| compound | symmetry | case | functional | result |
|---|---|---|---|---|
| RuSn$_{2}$ | I4/mcm, no. 140 | - | GGA-PBEsol | ξ$_{clean}$ 300 nm; λ⟨ω²⟩ 101 meV²; spread of SC gap Δ(k) over the FS 119 %; London magnetic penetration depth of the defect-free crystal 46 nm; logarithmically averaged phonon energy ħω_log 10.6 meV |
| NiCu2Zn | P4/mmm | (111) surface | PET-MAD | H$_{2}$ dissociation TS energy from a machine-learning potential on structures it optimized -0.56 eV; E$_{ads}$(H$_{2}$, molecular) (MLIP energies and geometries) -0.60 eV; machine-learned force field (MLFF) energy of side-by-side H$_{2}$ dissociation products at MLFF-optimized geometries -1.23 eV |
| ordered K$_{0.25}$Na$_{0.75}$AlSiO$_{4}$ | I-4, no. 82 | - | HSE06 | computed energy band gap 6.55 eV |
| Ac$_{2}$BiPo | P4/mmm, no. 123 | - | isotropic Eliashberg theory in PBEsol | T$_{c}$ (isotropic Migdal–Eliashberg) 0.0 K |
| RhAsO$_{4}$ | I4$_{1}$md, no. 109 | - | r²SCAN | D$_{calc}$ 6.70 g/cm3; energy above the convex hull of competing phases -7 meV per atom; cohesion energy 4.39 eV/atom |
| Na$_{3}$(N$_{3}$)$_{2}$F | P-3m1, no. 164 | - | HSE06 | E$_{form}$ -0.56 eV/atom |
| NaPtGa$_{2}$ | Fm-3m, no. 225 | - | r²SCAN | V/N 15.8 A^3/atom |
| CsCd$_{4}$P$_{3}$ | P4/mmm, no. 123 | - | r²SCAN | V/N 26.4 A^3/atom |
| Al$_{2}$TeO$_{6}$ | P-31m, no. 162 | - | a calculation of effective masses (r2SCAN on HSE06's structure, without spin-orbit coupling) | m$_{h}$* along the lightest direction 0.65 m_0; largest principal effective mass of holes 8.86 m_0; energy separation to the next band at the valence band maximum 0.60 eV; minimum interband spacing to the next-higher band over near-edge electron states 5.00 eV; minimum VB1–VB2 splitting over states near the VBM 0.34 eV |
| Cs3GaS3 | C2/m | - | r²SCAN | E$_{form}$ -1.33 eV/atom |
| LiCd$_{2}$SbI$_{2}$ | I-4m2, no. 119 | - | HSE06 | computed energy band gap 1.75 eV |
| BiSb | R-3m | - | r2SCAN+rVV10, from the optical spectrum | free-carrier plasma energy 2.10 eV |
| MoTeSe | P6$_{3}$mc, no. 186 | - | HSE06+D3 | V/N 20.7 A^3/atom |
| CsZnF$_{3}$ (cesium zinc trifluoride) | P6$_{3}$/mmc, no. 194 | - | r²SCAN | D$_{calc}$ 4.72 g/cm3; energy above the convex hull of competing phases 18 meV per atom; cohesion energy 3.73 eV/atom |
| CsCu$_{3}$S$_{2}$ | P-3m1, no. 164 | - | r2SCAN+rVV10, with polar phonons by Feynman's polaron | large-polaron mass m$_{pol}$ (electrons) 0.537 m_0; large-polaron mass m$_{pol}$ (holes) 1.080 m_0 |
| AgCd$_{2}$AlTe$_{4}$ | I-42m, no. 121 | - | r2SCAN+rVV10 | E$_{form}$ -0.46 eV/atom |